First-principles data

| compound | symmetry | system | theory | remark | result | experimental value |
|---|---|---|---|---|---|---|
| BaSrScAsO6 | F-43m | - | MS-B86bl | - | volume 12.8 Å^3/atom | - |
| In2RhCoO8 | P-1 | - | MACE-MPA-0 (machine-learned potential) | - | Voigt–Reuss–Hill shear modulus 54.05 GPa; Hill-averaged Young's modulus 140.5 GPa; highest phonon frequency at q = 0 for the cell used in the calculation 591.0 1/cm; ΔH_mix relative to RhInO4 (P21/c) and CoInO4 (P21/c) 0.227 meV atom⁻¹; Poisson's ratio ν_H in the Hill approximation 0.300; longitudinal sound velocity v_l (polycrystalline) 5.538 km s⁻¹ | - |
| HgMn3Te4 | Pm | - | HSE06 | not the ground state | computed band gap 1.08 eV | - |
| NaSrBi | F-43m | - | r²SCAN | - | volume 38.8 Å^3/atom | - |
| GeS (germanium monosulfide) | P213 | - | BLYP | - | computed band gap 1.87 eV | GeS (Pnma): band gap = 1.7 eV (approximate value) |
| Al7P2AsSb4 | R3m | - | PET-OMAD-S (machine-learned potential) | without LO-TO splitting | highest phonon wavenumber at q = 0 (without LO–TO splitting) 415 1/cm | - |
| AgZnInS3 | Cm | - | rev-vdW-DF2 | doubtful | directionally averaged hole effective mass (harmonic mean) 1.023 m0 | - |
| InAuTe4 | C2/m | biaxial ε_∥ = -1.5%, (001) plane | PET-OMat-S (machine-learned potential) | - | energy relative to the unstrained structure 2.573 meV atom⁻¹; average in-plane normal stress (+ tensile, − compressive) -0.843 GPa | - |